Calculated properties

[r2SCAN on HSE06 geometries] monoclinic HfO2 (P21/c, #14), scandium–tantalum complex (Sc_{Hf}–Ta_{Hf}), charge +1, spin 1/2, about C1 symmetry, nucleus: O with 3 Hf at 2.04 to 2.15 Å, 2.76 Å from the atom with the most spin: eQV_zz/h at the ¹⁷O nucleus = -1.33 MHz, site spin magnetisation (Voronoi-cell integration) = 0.071 electrons
[r2SCAN+rVV10] amorphous SiO2 with 2.1 OSiMe3 and 2.1 OH per nm², C atom (in C4H13HfO4; bonded to 3 H and O; C-O 1.40 Å; one of 3 alike) of reacted Hf(OMe)4 (turned into C4H13HfO4 (with H from the slab, on O)), coverage 0.69 per nm² (remark: one small patch, and a learned potential made the glass; the surface is metastable, as it has a lower form; other products may be lower): shortest C–H bond = 1.09 Å, d_max(C–H) = 1.10 Å, z − z(top heavy atom of the adsorbate-free surface) = -1.5 Å
[rev-vdW-DF2] bare tetragonal SrTiO3(001), TiO2-ended, ordered monolayer of the sulfonic acid C12H26O3S (R-SO3H → RSO3* + H*, R = dodecyl, H* on a surface anion) (remark: not checked against measurements; a small difference, which magnifies errors): ΔE_rxn per additional molecule for a coverage change from 2.20 to 3.30 nm⁻² (exothermic if negative) = -4.0 eV, ΔE_rxn per additional molecule for a coverage change from 3.30 to 4.95 nm⁻² (exothermic if negative) = -1.6 eV
[DD-PBE0 on HSE06 geometries] wurtzite AlN (P63mc), Hf on Al's site next to Li on Al's site, charge 0, spin 1/2, about C1 symmetry, nucleus: Al with 4 N at 1.87 to 1.89 Å, 1.89 Å from the atom with the most spin, the higher in isotropic coupling's size of 2 such (remark: the isotropic part lacks core polarization): ²⁷Al isotropic hyperfine coupling constant = -28.8 MHz, b(²⁷Al) = (A_∥ − A_iso)/2 = 1.24 MHz
[RPBE ΔSCF on r2SCAN+rVV10 geometries] bare Ir(111), Ru atom (in O3Ru; bonded to 3 O, and to Ir of the surface) of the adsorbed product of the step RuO4 → RuO3* + O*, coverage 0.98 per nm² (remark: not checked against measurements; the product may have lower forms; less sure for a transition metal in a compound): XPS chemical shift of Ru 3d5/2 vs. Ru bonded to 4 O in RuO4(g) (adsorbate-free surface work function added) = -7.75 eV
[CCSD(T) with measured sublimation enthalpies and rev-vdW-DF2's formation energy of the solid] reaction 1/2 [ScI3]2(g) + 5/2 SiH4(g) → ScSi(s) + 3/2 SiI2(g) + 5 H2(g): 298 K reaction enthalpy = 3.27 eV
[optB88-vdW on rev-vdW-DF2 geometries] pristine Al(111), ordered monolayer of the sulfonic acid C10H5F17O3S (R-SO3H → RSO3* + ½ H2, R = 1H,1H,2H,2H-perfluorodecyl) (remark: not checked against measurements; a thicker slab binds a little more weakly; a small difference, which magnifies errors): ΔE_rxn per additional molecule for a coverage change from 2.42 to 2.90 nm⁻² (exothermic if negative) = -3.6 eV, ΔE_rxn per additional molecule for a coverage change from 2.90 to 3.63 nm⁻² (exothermic if negative) = -4.2 eV
[HSE06 on r2SCAN geometries] amorphous In-Ga-Zn oxide (In:Ga:Zn = 1:1:4), In atom (bonded to 5 O; 3.78 Å from the defect) at an O vacancy holding one H (charge -1; as H on metal; the missing O was bonded to 1 In and 3 Zn; nearest metals Zn at 1.7 Å, Zn at 1.9 Å, Zn at 2.0 Å, In at 2.4 Å and Zn at 3.6 Å) (remark: such values missed their lab check, which had only other elements; a learned potential made the glass; it may ionize in a larger cell; metals trap two of the electrons, and in HSE06 such forms are almost never as stable as charge +1; includes a lasting rearrangement of the glass): quadrupole coupling constant C_Q of ¹¹⁵In = -159 MHz
[r2SCAN+rVV10] p(2×1)-O/W(110) (0.5 ML, threefold hollow), surface W atom (bonded to H, O and 10 W; 1.2 Å below the adsorbate-free surface's top heavy atom) beside reacted EtSH (split into C2H5S (on W) and H (on W)), coverage 0.88 × 10¹⁴ cm⁻² (remark: other products may be lower): length of the W–H bond = 1.95 Å, length of the W–O bond = 2.07 Å, shortest W–W bond = 2.63 Å, longest W–W bond = 3.22 Å
[DFT (r2SCAN)] hexagonal Al1 C1 Ti2 (P63/mmc, #194), palladium substitutional on aluminum (Pd_{Al}) (remark: not checked against measurements): solution energy of Pd relative to bulk Pd and bulk Al = 0.56 eV
[DFT (r2SCAN)] Y on W's site in amorphous W50Si20N30, mean over sites (remark: a learned potential made the glass): QTAIM charge of Y = 1.65 e, volume of the Bader basin of Y = 12.7 Å³, local moment on the Y atom = 0 Bohr magnetons, d_NN of Y = 2.19 Å
[DFT (r2SCAN)] La interstitial in a-W36Si14N50, geometry-optimized from the largest cavities, site average (remark: a learned potential made the glass): net atomic charge of La at its resting site from Bader analysis = 1.92 e, La Bader volume at the local minimum = 18.6 Å³, local magnetic moment of La in the relaxed position = 0 Bohr magnetons, equilibrium distance between La and the closest atom = 2.36 Å
[DFT (r2SCAN)] layered hexagonal GaN co-doped with 4.17 cat% Ca and 4.17 cat% Sn, held flat, zero stress, one Ga44Ca2Sn2N48 special quasirandom structure (SQS) (remark: not checked against measurements): energy difference from the wurtzite phase, E − E_wurtzite = 447.8 meV per formula unit
[r2SCAN+rVV10] shorted capacitor of tetragonal (P4mm) BaTiO3 (001) on SrO-ended SrRuO3(001) and under Al(001), 17 cation layers ending in TiO2, cubic perovskite SrRuO3 and fcc Al coherently strained to the film, ideal abrupt interfaces, single-domain, P ↓ (remark: not checked against measurements; an electrode reconstructed; sensitive to spin; carriers spilled into the film in r2SCAN+rVV10, so barriers and fields reflect a pinned band edge, not the interface): mid-film electric displacement = 38.2 μC/cm2
[LAK on r2SCAN geometries] amorphous In-Ga mixed oxide with a molar In-to-Ga ratio of 2:1, In atom (bonded to 6 O at 2.13 to 2.48 Å), pristine, quenched model 6 (remark: such values missed their lab check, which had only other elements; a learned potential made the glass): quadrupole coupling constant C_Q of ¹¹⁵In = 243 MHz
[HSE06 ΔSCF] o-Hf0.5Zr0.5O2(100) on a-Al2O3, Al atom (bonded to 5 O at 1.80 to 1.90 Å; 2.3 Å from the defect's centre; 0.8 Å into the amorphous Al2O3 from the interface) at an O vacancy (charge 0; at the interface) in a stack (remark: atoms' shifts narrowly missed their lab check; one small model of the interface; the alloy is an ordered stand-in; the frozen core made Al's shifts 12% off in test molecules): defect-induced shift in the Al 2p binding energy of the same atom = -0.07 eV
[DFT (r2SCAN)] CeO2 (Fm-3m), cleavage on the (110) plane, fluorite-type structure, cut between atomic planes 1.92 Å apart, with Ce and O outermost on both sides (remark: not checked against measurements; may depend on the slab's thickness): work of cleavage into two relaxed (1×1) surfaces = 2.45 J/m2
[hybrid DFT (HSE06)] α-Al2O3 (R-3c), Cl on O's site next to Ga on Al's site, charge 0, spin 1/2, about C1 symmetry, nucleus: O with 3 Al at 1.81 to 1.90 Å and 1 Ga at 2.03 Å, 2.03 Å from the atom with the most spin (remark: this charge is never the stable one): ¹⁷O HFC principal value A_ii (lowest in magnitude) = -133 MHz, principal component of A(¹⁷O) with the second-largest magnitude = -134 MHz, largest-magnitude principal value of the ¹⁷O hyperfine tensor = -188 MHz, core correction A_1c to the ¹⁷O Fermi-contact hyperfine coupling = 12.8 MHz
[HISS] a Si vacancy near the interface of SiO2 on 4H-SiC(1-100), 5.5 Å into the 4H-SiC from interface 1, at a site bonded to 4 C (remark: one site in one model; a metastable level in HSE06; the defect moves or rebonds away from this site; the same calculation in HSE06 missed its lab check): thermodynamic charge-state transition energy (+1/-1) measured from the valence band top of 4H-SiC = 2.32 eV
[HSE06 on r2SCAN geometries] amorphous 4:1:1 indium-gallium-zinc oxide, Zn atom (bonded to 4 O; 2.12 Å from the defect) at an O vacancy holding one H (charge +1; as H on metal; the missing O was bonded to 2 In, 1 Ga and 1 Zn; nearest metals Ga at 1.6 Å, Zn at 2.1 Å, In at 2.4 Å, In at 2.5 Å and Ga at 3.2 Å) (remark: such values missed their lab check; a learned potential made the glass): ⁶⁷Zn quadrupolar coupling constant C_Q = -30.8 MHz
[r2SCAN+rVV10] zincblende ZnS(110) surface with one H2S adsorbed per surface Zn atom and 1/3 of the molecules dissociated to SH + H, band of the wag of SH2 bonded to Zn (mixed with the rock of SH2 bonded to Zn; the higher in wavenumber of 2 such; one mode per cell) at the reacting site before the step S-H* + HfCl4 → S-HfCl3* + HCl, 1.2 nm² per periodic cell: participation of the named motion in the band = 67 %
[HSE06 on r2SCAN geometries] amorphous Ga-Zn mixed oxide with a molar Ga-to-Zn ratio of 5:1, Ga atom (bonded to 5 O; to 4 O without the defect; 3.37 Å from the defect) at an O vacancy (charge +2; the missing O was bonded to 3 Ga; nearest metals Ga at 2.6 Å, Ga at 2.7 Å, Ga at 2.8 Å, Ga at 3.0 Å and Ga at 3.4 Å) (remark: such values missed their lab check; a learned potential made the glass): quadrupole interaction constant C_Q of the ⁷¹Ga nucleus = -16.7 MHz
[PBEsol on rescaled r2SCAN geometries] Co (Fm-3m), C-H pair (interstitial C and interstitial H), 108-site supercell (remark: not checked against measurements; only an order of magnitude, with no vibrational entropy): log₁₀ K_pair at 100 °C (dilute-limit equilibrium ratio of pair concentration to the product of isolated-solute concentrations, all per host atom) = 1.5, log₁₀ K_pair at 400 °C (dilute-limit equilibrium ratio of pair concentration to the product of isolated-solute concentrations, all per host atom) = 1.4
[RPBE] NbN (Fm-3m), in compression along [100], other stresses relaxed (remark: not checked against measurements; in r2SCAN the structure is unstable, or nearly so, even before it's strained; earlier instabilities weren't tested): first-peak true compressive stress of the perfect crystal = 381.6 GPa, engineering compression strain ε_peak corresponding to the peak stress = 25.5 %
[r2SCAN+rVV10] non-crystalline Al2SiO5, reaction Si-O + HCl → Si-Cl + H-O of one molecule with one Si-O bond, product structure for a typical bond of length 1.59 Å, where the Si under attack has 4 O neighbors and the departing O has 1 Si and 1 Al, at 143° to the bond (remark: a learned potential made the glass; the molecule splits at another bond first): internuclear distance r between the attacked silicon and the leaving oxygen = 2.80 Å, distance of the molecule's chlorine atom from the attacked silicon atom = 2.00 Å, distance between the attacking molecule's chlorine and the transferring hydrogen = 3.62 Å, internuclear distance r from the migrating H to the leaving-group O = 0.97 Å
[ωB97M-V/SMD//B3LYP-D4 with no outer waters] neutral complex [Ga(H2PO4)3(H2O)3] in water, octahedral, singlet, ligand bound by 3 phosphoryl O, protonated at phosphoryl O ×6; ligand, in any protonation state: phosphate (remark: a structure keeps a stray imaginary mode): minimum WBI(Ga–O_phosphoryl, ligand) = 0.47, max WBI(Ga–O_phosphoryl) to the ligand = 0.49, lowest Wiberg index between gallium and an aqua ligand = 0.34, maximum Ga–OH₂ Wiberg bond index = 0.38
[r2SCAN+rVV10] Fe on Mo's site beside a vacancy of Te in free-standing monolayer 2H-MoTe2 (remark: such values missed their lab check): E(+1/0) - E_VBM = 0.03 eV, E_CBM - E(+1/0) = 1.14 eV, vacuum-aligned ε(+1/0) = -5.04 eV, E(0/-1) - E_VBM = 0.71 eV, E_CBM - E(0/-1) = 0.46 eV, vacuum-aligned ε(0/-1) = -4.36 eV
[ωB97M-V/SMD//B3LYP-D4] silicon–hydrogen bond scission in SiH(OH)2-H on reaction with HF2⁻ under aqueous conditions, 3 extra explicit H2O, [etchant] = 1 M, associative pathway (remark: this method missed its lab check): maximum Gibbs energy rise from the reactants or any minimum to a later transition state at 25 °C = 53.4 kJ/mol, base-10 logarithm of the per-bond Eyring rate in s⁻¹ at 25 °C and an etchant concentration of 1 mol L⁻¹ = 3.4, log_10 of the per-bond second-order Eyring rate constant (M⁻¹ s⁻¹) at 25 °C in the dilute limit = 3.4
[DFT (r2SCAN)] 3C-SiC (F-43m, #216), chlorine substitutional on carbon (Cl_{C}), total magnetic moment 1 μB for q = +2 and 0 μB for q = +1 (remark: such values missed their lab check): structural relaxation energy of the q = +2 state from the atomic positions of the q = +1 state = 0.12 eV, HR factor, q = +2, starting at the q = +1 geometry = 1.3, effective phonon frequency ħΩ for charge state +2 in the +2/+1 configuration coordinate diagram = 68 meV, structural relaxation energy of the q = +1 state from the atomic positions of the q = +2 state = 0.12 eV, HR factor, q = +1, starting at the q = +2 geometry = 1.2, effective phonon frequency ħΩ for charge state +1 in the +2/+1 configuration coordinate diagram = 66 meV
[DFT (r2SCAN)] orthorhombic Ni2 Si1 (Pnma, #62), one Ar atom captured by the Ni monovacancy, lowest in energy of the symmetry-distinct Ni sites, Ar coordination: 10 Ni + 6 Si (remark: not checked against measurements; the whole cell distorts with the interstitial, so it may depend much on the cell's size; the small cell strains the interstitial, raising its energy; includes the vacancy's move to another kind of site): binding energy of interstitial argon to the vacancy excluding ZPE (positive for attraction) = 3.09 eV, E_bind(Ar_i–vacancy) incl. ZPE (attraction positive) = 3.09 eV
[B3LYP-D4/C-PCM with no outer waters] aqueous [VOF(OH)2(H2O)]⁻, distorted trigonal bipyramidal, doublet: oxygen–hydrogen bond length for the most positive hydrogen = 0.972 Å, zero point energy E_ZP = 145.7 kJ/mol, V coordination number = 5
[rev-vdW-DF2] monolayer GaSe-type AlS on a polar monolayer of α-In2Se3-type Ga2S3, 1×1 on 1×1 cells, the polar layer strained to fit, as the polar layer's dipole switches from away from GaSe-type AlS to toward it (remark: not checked against measurements): total-energy change per area, ΔE_tot/A = 0.61 meV Å⁻², shift of the electrostatic potential in the vacuum above relative to that in the vacuum below = 2.826 V, change in the conduction band offset (GaSe-type AlS's edge minus the polar layer's) = -1.466 eV, change in the mean electrostatic potential at GaSe-type AlS's atoms relative to the polar layer's = 1.384 V